DFT results

At the r2SCAN level, a neutral P vacancy in Al₃InN₃P (space group Pm, monoclinic) (32-atom cell, from the pure elements) shows an E_f of 3.0 eV.
At the PBEsol level, In₂N₅Sc₂Y (space group I4/mmm, tetragonal) shows an E_f of -1.1 eV/atom.
At the r2SCAN level, a neutral Cu vacancy (site 3 of 3) in Ca₂Cu₄Ga₃Zn (space group P-4m2, tetragonal) (30-atom cell, from the pure elements) shows an E_f of 0.5 eV.
At the PET-OMat-S (machine-learned potential) level, As₃Ba₄La₄Sb (space group Amm2, orthorhombic) shows an isotropic shear modulus μ (Hill approximation) of 15.26 GPa, a polycrystalline Young's modulus (Hill) of 39.19 GPa, a highest Γ-point phonon frequency of the simulation cell of 125.2 cm⁻¹, an excess enthalpy over a mechanical mixture of I4/mmm BaLaSb and I4/mmm BaLaAs of 5.809 meV per atom, a ν_H of 0.284 and a polycrystalline longitudinal sound velocity of 2.984 km/s.